Formula & Case & Method & Remark & Result \\
\hline
otherwise H-covered Si0.25Ge0.75(001)-2×1 & reaction Ge2H6(g) → GeH3* + GeH3* (dissociative adsorption) at the two atoms of one dimer (bare Si and bare Si), 2.51 nm² cell & transition-state theory on HSE06-D3(BJ)//r²SCAN+rVV10 with a ωB97M-V cluster correction & r2SCAN+rVV10 missed its lab check on barriers; a lower path may exist; one random arrangement of the alloy & log10 of the rate of crossing the barrier in s⁻¹ (from the gas at 1 Torr, per free site, 300 °C) -0.7; log10 of the rate of crossing the barrier in s⁻¹ (from the gas at 1 Torr, per free site, 400 °C) -0.4; log10 of the rate of crossing the barrier in s⁻¹ (from the gas at 1 Torr, per free site, 500 °C) -0.1; log10 of the rate constant of crossing the barrier in s⁻¹ (from the adsorbed state, 300 °C) 5.1; log10 of the rate constant of crossing the barrier in s⁻¹ (from the adsorbed state, 400 °C) 6.2; log10 of the rate constant of crossing the barrier in s⁻¹ (from the adsorbed state, 500 °C) 7.0 \\
Cl-covered Al(111) at a coverage of 4.8 Cl atoms/nm², starting from the clean surface & reaction 1/2 Cl2(g) → Cl(surface), surface area of 0.83 nm² per cell & rev-vdW-DF2//r²SCAN+rVV10 & r2SCAN+rVV10 missed its lab check; a rebuilt layer, which a real surface needn't reach & mean reaction energy (from zero up to this coverage) -2.17 eV; mean reaction energy (from 3.6 per nm² up to this coverage) -2.37 eV \\